compound, space group, system, experiment, functional, result
La4CuAu2As8, P1, -, -, r2SCAN, density 7.59 g/cm³; energy relative to competing phases 24 meV/atom; cohesive energy 4.29 eV/atom; N(E_F) 0.37 per eV per atom
YTi3TaN5, Pmmn, -, -, PBEsol, density 7.57 g/cm³; energy relative to competing phases 98 meV/atom; N(E_F) 0.32 per eV per atom
Cs4Zr5O12, No. 166, -, -, r2SCAN+rVV10, density 5.42 g/cm³; energy relative to competing phases 59 meV/atom; cohesive energy 6.33 eV/atom
RbAlTe2, No. 15, -, -, r2SCAN+rVV10, density 4.13 g/cm³; energy relative to competing phases -90 meV/atom; cohesive energy 3.36 eV/atom
Rb2PtSnSe4, I4/mcm, -, -, r2SCAN+rVV10, density 5.73 g/cm³; energy relative to competing phases 29 meV/atom; cohesive energy 3.64 eV/atom
VRu4Ge3, No. 229, -, -, r2SCAN, density 10.38 g/cm³; energy relative to competing phases 65 meV/atom; cohesive energy 5.47 eV/atom; N(E_F) 0.51 per eV per atom
V2Mo2O11, No. 2, -, -, r2SCAN, density 3.87 g/cm³; cohesive energy 5.69 eV/atom
NaNbN2, No. 122, -, -, r2SCAN, density 3.83 g/cm³; energy relative to competing phases 27 meV/atom; cohesive energy 5.24 eV/atom
Cd6GeTe8, No. 44, -, -, r2SCAN+rVV10, density 5.73 g/cm³; energy relative to competing phases 56 meV/atom; cohesive energy 2.50 eV/atom
Ba3SbN, No. 63, -, -, r2SCAN, density 5.06 g/cm³; cohesive energy 3.60 eV/atom
Sc7Pd39BeSn8Si, No. 44, -, -, r2SCAN, density 9.55 g/cm³; energy relative to competing phases 49 meV/atom; cohesive energy 4.64 eV/atom; N(E_F) 0.22 per eV per atom
Li4Mn7O16, No. 166, -, -, r2SCAN+U, density 4.01 g/cm³; energy relative to competing phases 101 meV/atom; N(E_F) 0.27 per eV per atom
Sr2ZrGeO6, No. 62, -, -, r2SCAN, density 4.79 g/cm³; energy relative to competing phases 87 meV/atom; cohesive energy 5.99 eV/atom
Ca18HfOsMo4O36, No. 147, -, -, r2SCAN, density 4.07 g/cm³; energy relative to competing phases 13 meV/atom; cohesive energy 5.83 eV/atom
CoPO4, Cmcm, no spin, -, r2SCAN, density 4.53 g/cm³; cohesive energy 5.09 eV/atom
AlB2-type titanium diboride, No. 191, -, "density = 4.5 g/cm³ (pore-free), cohesive energy = 445 kcal/mol (derived from the formation enthalpy)", r2SCAN, density 4.52 g/cm³; energy relative to competing phases -258 meV/atom; cohesive energy 6.80 eV/atom; N(E_F) 0.12 per eV per atom